Computed values

Formula; Symmetry; Theory; Remark; Magnetic moment [μB per atom]
adamite (Zn2(AsO4)(OH)); -; r²SCAN; -; 0.00
KMo3Se3; P63/m; r2SCAN+rVV10; -; 0.00
Mg2ZnWN4; Pmn21, orthorhombic; r2SCAN+rVV10; -; 0.00
trivanadium heptoxide (V3O7); C2/m, monoclinic; r²SCAN; the magnetic order is undecided; 0.10
AgPSe; Pnma, orthorhombic; r²SCAN; -; 0.00
Ba2SnSiAs4; C2/c; r²SCAN; -; 0.00
MnAu3Sn4; P63mc, hexagonal; r²SCAN; the magnetic order is undecided; 0.00
Y2MgO2Se2; R-3m; r2SCAN+rVV10; -; 0.00
Pb7PdTi16O40; Amm2, orthorhombic; r2SCANh; -; 0.00
Sc2AlN; P63/mmc; r²SCAN; -; 0.00
Sc2GaAs; Cmcm, orthorhombic; r²SCAN; -; 0.00
Mg4Zn2Ni3O9; Fm-3m; HSE06; the magnetic order is undecided; 0.04
magnesium aluminate (MgAl2O4); R3m, rhombohedral; r²SCAN; -; 0.00
La2O2(CO3); C2/c; SCAN; -; 0.00
(CO2)3(BCl3); P1; r2SCAN+rVV10; -; 0.00
AgBeAlTe3; P21, monoclinic; r2SCAN+rVV10; -; 0.00
Ru4SnGe2Si; P1, triclinic; r²SCAN; -; 0.00
Y2BiGaO7; P-1, triclinic; r²SCAN; -; 0.00
W4Mo5Se20S10; C2; HSE06+D3; -; 0.00
NaBaH3; Pnma, orthorhombic; r²SCAN; -; 0.00
ZnS2; Pnnm; HSE06; -; 0.00
FeAlN; P4/mmm, tetragonal; r²SCAN; the magnetic order is undecided; 0.89
NaNbN2; R-3m, rhombohedral; r²SCAN; -; 0.00
yttrium scandate (YScO3); Pnma, orthorhombic; HSE06; -; 0.00
Ca2Sb2O7; Fd-3m; HSE06; -; 0.00
IrCuGa2; P4/mmm, tetragonal; r²SCAN; -; 0.00
erbium dichloride (ErCl2); R3m, rhombohedral; r2SCAN+D4; 4f moments left out; 0.00
Rb3Er2SbS6; C2/m, monoclinic; r²SCAN; 4f moments left out; 0.00
Sc2GeO5; Cmcm; r²SCAN; -; 0.00
GaRhSe3; Pnma, orthorhombic; r²SCAN; -; 0.00
Al5Si18C20PN4; Pm, monoclinic; HSEsol; -; 0.00
wollastonite-1A (calcium metasilicate); -; HSE06; -; 0.00